A15 IrV3 [Pm-3n] by OFR2 -> electronic density of states near the Fermi level (within about 0.4 eV) 0.784 states/eV per atom
Y6AsSe5 [C2/m] by HSE06 -> electronic density of states near the Fermi level (within about 0.4 eV) 0.373 states/eV per atom
2H-tantalum(IV) selenide by r2SCAN+D3(BJ) -> electronic density of states near the Fermi level (within about 0.4 eV) 0.630 states/eV per atom
Al7AgLa2 [P4mm] by vdW-DF-cx -> electronic density of states near the Fermi level (within about 0.4 eV) 0.393 states/eV per atom